First-principles data

[DFT (r2SCAN)] AgPtO2 (C2/m): ΔE_f = -0.43 eV atom⁻¹
[r2SCAN+rVV10] Tl3NdSb2Se6 (C2/m, monoclinic): energy separation between the two highest valence bands = 0.30 eV